First-principles data

crystal, theory, remark, result
titanium nitride (001)/V-terminated trivanadium silicide (111), r²SCAN+rVV10, -, ideal work of separation 2.89 J/m2; work of adhesion (lesser of the work of separation and twice the metal surface energy) 2.89 J/m2; wetting angle 52 deg; interfacial distance 1.81 Å
Fm-3m yttrium monoselenide (100) on top of R-3m Bi4Te3(10-11), r²SCAN+rVV10, -, shortest interatomic distance across the interface 2.97 Å; dipole potential step across the interface -1.65 eV
Pnnm iron diphosphide (001)/R-3m RbLuSe2(10-14), r²SCAN+rVV10 with HSE06 band edges, -, valence band lineup (FeP2 measured from RbLuSe2) 0.58 eV; conduction band lineup (FeP2 measured from RbLuSe2) -0.46 eV
Ir(001) on Na2O(110) (antifluorite structure), r²SCAN+rVV10, this method failed a lab check: a work of adhesion's change between two substrates, ideal work of separation 1.81 J/m2; work of adhesion (lesser of the work of separation and twice the metal surface energy) 1.81 J/m2; wetting angle 119 deg
P-3m1 CaO2H2(0001) on Fm-3m NaF(100), r²SCAN+rVV10 with HSE06 band edges, -, valence band lineup (CaO2H2 measured from NaF) 1.80 eV; conduction band lineup (CaO2H2 measured from NaF) -0.90 eV
4H-SiC with a Dy0.7La0.3O1.5 overlayer, dielectric-dependent PBE0, a learned potential made the glass; 4f levels left out, calculated E_g of the dielectric 5.469 eV
vanadium(110)/yttrium orthosilicate (001), r²SCAN+rVV10, -, interfacial distance 1.45 Å
P-3m1 Ce2N2Se(01-11) on top of R-3m KDyS2(10-11), r²SCAN+rVV10, -, ideal work of separation 0.76 J/m2; shortest interatomic distance across the interface 2.41 Å; dipole potential step across the interface 0.44 eV
Re(0001) on ZrO2(−111) (baddeleyite structure), r²SCAN+rVV10, this method failed a lab check: a work of adhesion's change between two substrates, ideal work of separation 1.66 J/m2; work of adhesion (lesser of the work of separation and twice the metal surface energy) 1.66 J/m2; wetting angle 119 deg
I4/mmm In(101) on I4/mmm Tb2O2Te(101), r²SCAN+rVV10 with HSE06 band edges, this method failed a lab check: a barrier's change between two metals on one substrate; 4f levels left out, electron barrier height 0.89 eV; hole barrier height 0.87 eV
germanium with a Mg0.7Ta0.3O1.45 overlayer, dielectric-dependent PBE0, a learned potential made the glass; this method failed its lab check, calculated E_g of the dielectric 6.243 eV
F-43m BeS(110) on P42/mnm TiO2(100), r²SCAN+rVV10 with HSE06 band edges, -, valence band lineup (BeS measured from TiO2) 1.59 eV; conduction band lineup (BeS measured from TiO2) 2.29 eV
molybdenum disilicide on indium arsenide (110), r²SCAN with HSE06 band edges, this method failed a lab check: a barrier's change between two contacts on one III–V crystal; this method failed a lab check: a barrier's change between two nitrides or other such compounds on Si or Ge, electron barrier height -0.57 eV; hole barrier height 0.82 eV
amorphous Ta0.8Hf0.2O2.4 on monolayer WSe2, dielectric-dependent PBE0, a learned potential made the glass; this method failed its lab check, calculated E_g of the dielectric 5.756 eV
I4/mmm VNi3(101) on C2/m BiS2(10-1), r²SCAN+rVV10 with HSE06 band edges, this method failed a lab check: a barrier's change between two metals on one substrate, hole barrier height 0.58 eV
R-3m cadmium cyanamide (01-12) with an Im-3m tungsten(110) overlayer, r²SCAN+rVV10 with HSE06 band edges, this method failed a lab check: a barrier's change between two metals on one substrate, electron barrier height 0.92 eV; hole barrier height 2.68 eV
Lu3Cd on amorphous ZrO2, r²SCAN with HSE06 band edges, a learned potential made the glass; doubtful, hole barrier height 4.288 eV
Pnma Co2Si(001) on P63/mmc MoSe2(0001), r²SCAN+rVV10, -, shortest interatomic distance across the interface 2.31 Å; dipole potential step across the interface 0.13 eV
VPd3 on silicon(100), r²SCAN, -, interfacial energy -0.86 J/m2
I-42d copper indium sulfide (110)/F-43m gallium arsenide (110), r²SCAN+rVV10, this method missed its lab check, conduction band lineup (CuInS2 measured from GaAs) -0.64 eV
Fm-3m palladium(111) on top of P63/mmc molybdenum diselenide (0001), r²SCAN+rVV10, -, shortest interatomic distance across the interface 2.48 Å; dipole potential step across the interface 0.43 eV
gallium phosphide/AlGaP (Al fraction 0.9375) interface (substrate: Al0.9375Ga0.0625P(001)), HSE06 + spin-orbit coupling, -, conduction band lineup (Al0.9375Ga0.0625P measured from GaP) -0.497 eV; valence band lineup (GaP measured from Al0.9375Ga0.0625P) 0.593 eV; calculated E_g(GaP) 2.152 eV; calculated E_g(Al0.9375Ga0.0625P) 2.248 eV
F-43m zinc sulfide (100)/Cm AlGa3N4(010) [wurtzite (11-20)], r²SCAN+rVV10 with HSE06 band edges, -, valence band lineup (ZnS measured from AlGa3N4) -0.19 eV; conduction band lineup (ZnS measured from AlGa3N4) -0.52 eV
Pmmn Cu3Sn(100) on top of P-421c tetrapalladium sulfide (110), r²SCAN+rVV10, -, ideal work of separation 3.12 J/m2; shortest interatomic distance across the interface 2.57 Å; contact potential difference Φ(Cu3Sn) − Φ(Pd4S) -0.06 eV